uncovered (111) face of copper, C atom (bonded to H, O and 2 C; C-O 1.42 Å, C-C 1.52 Å) of intact adsorbed Ti(OiPr)4, 0.67 nm⁻² coverage by r2SCAN ΔSCF on r2SCAN+rVV10 geometries (remark: not checked against measurements) => initial-state part of the C 1s shift (relative to C bonded to H, O and 2 C in gaseous Ti(OiPr)4, after adding the adsorbate-free surface's work function) 2.26 eV
gas-phase dissociation PMe2(NEtMe)⁺ → PMe(NEtMe)⁺ + CH3 by ωB97M-V//ωB97X-D3(BJ) (remark: not checked against measurements) => reaction energy for dissociation at 0 K 1.92 eV
reaction cyclo[CH(Si)CHCHCHCH]* → (Cp)* + Si* on Ni/Si-terminated NiSi(010) (axes b < a < c) by optB88-vdW//rev-vdW-DF2 (remark: not checked against measurements) => ΔrE for separately adsorbed species -0.29 eV
fully OH-passivated Si(111) (one group on each first-layer atom), band of the Mo-Cl stretch of Cl bonded to Mo (mixed with the torsion of OH bonded to Si; skeletal bend at Mo bonded to Cl and three O; one mode per cell) at the reacting site after the step O-H* + MoO2Cl2 → O-MoO2Cl* + HCl, cell area 1.2 nm² by r2SCAN+rVV10 (remark: an idealized termination; the product may have lower forms) => harmonic wavenumber 457 cm-1, ω_harm (D in place of H) 452 cm-1
amorphous In-Ga-Zn oxide (In:Ga:Zn = 2:1:2), Zn atom (neighbours O at 1.90, 1.97 and 1.99 Å; H at 1.84 Å; nearest metal In at 2.97 Å; 1.84 Å from the defect) at an O vacancy holding two H (charge +2; as one H on metal and a hydroxyl; the missing O was bonded to 3 In and 1 Zn; nearest metals Zn at 1.9 Å, In at 2.1 Å, In at 2.2 Å, Ga at 3.7 Å and In at 3.8 Å) by HSE06 on r2SCAN geometries (remark: such values missed their lab check; a learned potential made the glass) => ⁶⁷Zn C_Q -24.1 MHz, η (EFG) 0.82
O interstitial near the SiO2/4H-SiC(1-100) interface, depth 4.7 Å in amorphous SiO2 measured from interface 2, bonds to 1 O and 1 Si in the 0 charge state and to 2 Si in the -2 state by HSE06 hybrid DFT (remark: one site in one model; this method missed its lab check) => ε(0/-1) − E_VBM, 4H-SiC 1.39 eV, EC − ε(0/-1) of 4H-SiC 1.75 eV, (0/-1) charge transition level above the VBM of amorphous SiO2 3.76 eV, EC − Et (0/-1, a-SiO2) 3.71 eV, ε(-1/-2) − E_VBM, 4H-SiC 1.42 eV, EC − ε(-1/-2) of 4H-SiC 1.72 eV
the reaction CH3CH2I* → CH2CH2I* + H* on Ru(0001) precovered with 1.9 chd per nm², 1.59 nm² cell, chd: 1,3-cyclohexadiene by harmonic transition-state theory on rev-vdW-DF2 (remark: this method missed its lab check on clean surfaces' barriers; only an estimate, as no saddle converged; may be too fast, as any rise to the separated fragments isn't counted; a reactant or product has no intact minimum; further bonds break past the saddle) => log10 of the rate constant of the forward reaction in s⁻¹ at 200 °C 3.3, log10 of the rate constant of the forward reaction in s⁻¹ at 300 °C 4.9, log10 of the rate constant of the forward reaction in s⁻¹ at 400 °C 6.0
amorphous indium gallium zinc oxide with an atomic ratio of In:Ga:Zn = 1:2:1, O atom (bonded to 2 Ga and 1 Zn; 2.64 Å from the defect) at interstitial H (charge -1; as H on metal; nearest metals Ga at 1.6 Å, In at 2.1 Å, Zn at 2.9 Å, Zn at 3.4 Å and Zn at 3.4 Å) by r2SCAN meta-GGA (remark: not checked against measurements; a learned potential made the glass; usually not the lowest form at this charge; includes a lasting rearrangement of the glass; without the cell's charged background, about 0.2 eV higher per unit of positive charge; with the core hole its sign may differ) => initial-state oxygen 1s core-electron binding energy minus its mean value in the film without defects -0.15 eV, O 1s binding energy shift without final-state effects, relative to the same atom in the absence of the defect -0.11 eV
reaction HfCpCl3* + H* → HfCpCl2* + HCl* on Hf/N-terminated HfN(100) by harmonic transition-state theory on rev-vdW-DF2 (remark: this method missed its lab check on barriers; freeing the products takes more than this barrier; only an estimate, as no saddle converged; a reactant or product has no intact minimum) => log₁₀(k1/s⁻¹), forward step, per site with θ = 1 for each adsorbed reactant, T = 200 °C -14.5, log₁₀(k1/s⁻¹), forward step, per site with θ = 1 for each adsorbed reactant, T = 300 °C -9.6, log₁₀(k1/s⁻¹), forward step, per site with θ = 1 for each adsorbed reactant, T = 400 °C -6.2
cyclo[C(CH)CCHCHCH] adsorbed on Si-terminated PtSi(011) (axes b < a < c) precovered with 15.8 Si per nm², surface cell area 1.58 nm² by rev-vdW-DF2 (remark: the surface itself rearranges; the search may have missed a lower arrangement of the layer) => adsorbate net charge from Bader charge analysis -2.16 e, work function change upon adsorption, ΔΦ -0.25 eV, ω_max of the adsorbate (harmonic) 3123 cm-1
SiI2OC(CH3)(CHC(CH3)(O))* → SiIOC(CH3)(CHC(CH3)(O))* + I* on Co/Si-terminated CoSi2(110) by optB88-vdW//rev-vdW-DF2 (remark: the same calculation in rev-vdW-DF2 missed its lab check) => activation barrier relative to the adsorbed reactant 0.09 eV
aqueous peroxyacetic-acid/HF oxidation of the Si-Ge bond in Si(GeH3)2(OH)-GeH3 (a SiGe cluster model), nonconcerted oxidation, 3 additional explicit H₂O, 1 M preformed etchant complex by ωB97M-V/SMD//B3LYP-D4 (remark: this method missed its lab check; the change with temperature is unreliable; ωB97M-V's barriers for Ge and SiGe are far above those from measured etch rates) => overall free-energy barrier ΔG‡ (80 °C, largest climb from the reactants or any earlier minimum) 96.8 kJ mol⁻¹, base-10 logarithm of the per-bond Eyring rate in s⁻¹ at 80 °C and a pre-associated etchant concentration of 1 mol L⁻¹ -1.4
hydroxylated m-HfO2(-111) with 2.3 terminal and 2.3 bridging OH groups per nm², reaction O-H* + Mn(iPr-amd)2 → O-Mn(iPr-amd)* + HiPr-amd (first ligand exchange; iPr-amd = N,N'-diisopropylacetamidinato), 1.31 nm² surface cell by transition-state theory on r2SCAN+rVV10 (remark: this method missed its lab check on barriers; a barrierless path may exist; crowded by its periodic images; the products lie above the transition state) => log10[k(100 °C)/s⁻¹], starting from the adsorbed state 8.6, log10[k(200 °C)/s⁻¹], starting from the adsorbed state 9.5, log10[k(300 °C)/s⁻¹], starting from the adsorbed state 10.1, log10[k(400 °C)/s⁻¹], starting from the adsorbed state 10.5
(0001) face of β-Si3N4 bearing 6.0 NH2 and 6.0 NH per 100 Å², reaction N-H* + BEt3 → N-BEt2* + C2H6 (first ligand exchange), 1.50 nm² supercell by r2SCAN+rVV10 => ε_HOMO of the starting slab relative to the vacuum level -4.24 eV, slab ε_LUMO referenced to the vacuum level (before reaction) -0.54 eV, Δμ⊥ per cell (TS minus unreacted surface, positive toward vacuum) -0.30 e Å
gaseous In(OMe)2, name: dimethoxoindium by G0W0@ωB97X-D3(BJ)//ωB97X-D3(BJ) (remark: not checked against measurements) => IE of occupied level 13, numbered from the top with degenerate levels merged 21.7 eV, IE of occupied level 14, numbered from the top with degenerate levels merged 24.7 eV, IE of occupied level 15, numbered from the top with degenerate levels merged 29.8 eV
polar Pca2₁ phase of Hf0.5Zr0.5O2 with 6.25 cat.% Sr and 12.5 cat.% Nb, zero stress, single Hf13Zr13Nb4Sr2O64 SQS, homogeneous polarization switching via the tetragonal phase by r2SCAN meta-GGA (remark: the same calculation in r2SCAN+rVV10 missed its lab check; probably an upper bound; real films switch at far lower fields) => forward intrinsic coercive field (maximum-slope estimate from the switching path) 8.0 MV/cm, ideal coercive field from the steepest point of the switching energy profile, backward 11.0 MV/cm